Computed values

WMoGe<sub>2</sub>Si<sub>2</sub> in Amm2 was studied in r²SCAN, where its electronic DOS in a window of about ±0.2 eV centered on the Fermi energy equals 0.094 states/eV per atom.
Within r²SCAN, a Co dopant on a Hg site (CoHg) in zinc-blende HgS (1 in 16) is found to have a unit-cell parameter a of 5.883 Å, a mean distance between the dopant and its 4 nearest neighbours of 2.301 Å and a relative change in volume per atom of -2.309 %.
Pb substituting for Nb in fergusonite LaNbO4 in C2/c (1 in 4) was studied in GGA-PBEsol (remark: doubtful: the moment doesn't fit the electron count, so bands are partly filled on this k-mesh), where its total spin moment per cell equals 0.858 μB and its maximum site-projected spin moment equals 0.144 μB.
Within GGA-PBEsol, the (110) face of CrCuAl in P4/nmm (8.3 Å film) is found to have an electronic DOS in a window of about ±0.2 eV centered on the Fermi energy of 0.650 states/eV per atom.
Within r2SCAN+D4, the (100) face of CaAl<sub>2</sub>Te<sub>4</sub> in P4/nbm (8.0 Å film) is found to have an electron affinity χ of 3.59 eV.
Within GGA-PBEsol, the (110) face of Zr<sub>2</sub>Ag<sub>3</sub> in I4/mmm (4.7 Å film) is found to have a surface formation energy of 1.49 J/m^2.
CoPd<sub>3</sub> in P4/mmm was studied in r²SCAN, where its magnetic moment per atom equals 0.75 μ_B/atom. Experiment gives CoPd3 (phase not stated) a saturation moment per atom of 0.85 μB (extrapolated to 0 K and infinite field, magnetic induction).
Within HSE, Si substituting for Te in TeO2 in P212121 (1 in 8) is found to have a calculated maximum gap around the Fermi energy of 4.217 eV and a calculated highest occupied to lowest unoccupied eigenvalue gap of 4.217 eV. Experimentally, undoped TeO2 (amorphous) has an optical gap of 3.79 eV (bulk glass).
Within r²SCAN, a Ti dopant on an In site (TiIn) in weberite-type MgAg<sub>2</sub>InF<sub>7</sub> (1 in 4) is found to have a unit-cell parameter a of 7.444 Å, a b of 10.54 Å, a unit cell dimension c of 7.774 Å, a mean distance between the dopant and its 6 nearest neighbours of 1.954 Å and a relative change in volume per atom of -1.093 %.
The (11-20) face of Ta<sub>4</sub>CN<sub>3</sub> in P-6m2 (7.4 Å film) was studied in DFT-LDA, where its electronic DOS in a window of about ±0.2 eV centered on the Fermi energy equals 0.534 states/eV per atom.
Within HISS, the (100) surface of LaBS3 in P21/m (5.0 Å film) is found to have an ionization potential (IP) of 6.71 eV.
Within HSE, Ba<sub>5</sub>Bi<sub>2</sub>O<sub>2</sub> in C2/m is found to have a calculated E<sub>g</sub>^dir of 1.460 eV.
The (100) face of Zn<sub>2</sub>SnGeAs<sub>4</sub> in I-4 (11.5 Å film) was studied in HSE, where its surface formation energy equals 0.87 J/m^2.
A nanosheet of H<sub>2</sub>HgNCl in Pmma (2 layers) was studied in SCAN+rVV10, where its electron affinity χ equals 6.42 eV.
Within r2SCAN+rVV10, a Cd dopant on a Sc site (CdSc) (4-fold site) in CaMgSc<sub>4</sub>O<sub>8</sub> in R3m (1 in 16) is found to have a ΔE<sub>sub</sub> of 7.92 eV.
Within MACE-MPA-0 (machine-learned potential), PbGeO<sub>4</sub> in Pnc2 is found to have a modulus of rigidity (Hill average) of 23.76 GPa, a polycrystalline Young's modulus (Hill) of 66.35 GPa, a maximum zone-centre phonon frequency ω<sub>max</sub> of the modelled cell of 647.5 1/cm, an E<sub>mix</sub> (ref. PbO<sub>2</sub> and GeO<sub>2</sub>, both Pbcn) of 67.71 meV/atom, a Poisson's ratio from the Hill-averaged bulk and shear moduli of 0.396 and a polycrystalline longitudinal sound velocity of 4.185 km/s.
A neutral Ta vacancy (site 2 of 3) in Ta3Nb3W2C4 in P3m1 (48-atom cell, from the pure elements) was studied in MACE-MPA-0 (machine-learned potential), where its formation enthalpy equals 3.84 eV.
Within GGA-PBEsol, an In dopant on a Mo site (InMo) (site 3 of 3) in Mo<sub>7</sub>CrN<sub>8</sub> in P3m1 (1 in 14) is found to have a ΔE<sub>sub</sub> of 4.28 eV.
The (10-11) face of Fe<sub>3</sub>GaAl in R-3m (12.5 Å film) was studied in r²SCAN, where its electronic DOS in a window of about ±0.2 eV centered on the Fermi energy equals 0.491 states/eV per atom, its spin polarization near the Fermi level equals -9.17 % and its maximum site-projected spin moment equals 2.722 μB.
C substituting for Al in CuAl2O4 in I41/amd (1 in 8) was studied in GGA-PBEsol, where its unit-cell parameter a equals 5.736 Å, its unit cell dimension c equals 8.301 Å, its mean distance between the dopant and its 6 nearest neighbours equals 1.951 Å and its relative change in volume per atom equals 3.463 %.
Ba<sub>3</sub>Zn<sub>2</sub>NiO<sub>6</sub> in C2 was studied in GGA-PBEsol, where its modulus of rigidity (Hill average) equals 30.66 GPa, its polycrystalline Young's modulus (Hill) equals 82.82 GPa, its maximum zone-centre phonon frequency ω<sub>max</sub> of the modelled cell equals 617.8 1/cm, its maximum site-projected spin moment equals 1.379 μB, its E<sub>mix</sub> (ref. BaZnO<sub>2</sub> and BaNiO<sub>2</sub>, both P3121) equals 28.22 meV/atom and its Poisson's ratio from the Hill-averaged bulk and shear moduli equals 0.351.
SnGeSeTe in Cc was studied in N12 (remark: doubtful: it includes the strain energy of another functional's geometry), where its ΔE<sub>f</sub> equals -0.20 eV/atom.
Within GGA-PBEsol, the (001) surface of NdSF in P4/nmm (13.6 Å film) is found to have an average nearest-neighbor distance of 2.618 Å, a film thickness (nucleus to nucleus) of 11.73 Å and a minimum atomic pair distance r<sub>min</sub> of 2.493 Å.
The (010) face of In<sub>2</sub>B<sub>2</sub>As<sub>3</sub>Sb in Cm (3.7 Å film) was studied in HSE, where its electron affinity χ equals 3.77 eV.